1. Sn3ZrS8 (R-3m): PET-OMAD-S+D3(BJ) (machine-learned potential) lowest zone-centre optic mode frequency (negative when imaginary) 41.19 1/cm
2. CSi7 (Amm2): PET-OMat-S (machine-learned potential) θ_D from elastic constants 646.5 K